At the r²SCAN+rVV10 level, a surface Si atom (bonded to 4 Ni and Si, and to Ti of the adsorbate; 0.1 Å below the adsorbate-free surface's top heavy atom) beside reacted TiBr4 (split into Br3Ti (on Ni and Si) and Br (on Si)) on bare NiSi(010), in the setting Pnma, whose b is the shortest axis (coverage 0.89 per nm²) (remark: the thin slab distorts; the surface is metastable, as it has a lower form; other products may be lower) shows a minimum bond distance r_min(Si–Ni) of 2.29 angstrom, a largest bond length d(Si–Ni) of 2.57 angstrom, a r(Si-Si) of 2.51 angstrom and a Si–Ti bond length to the adsorbate of 2.45 angstrom.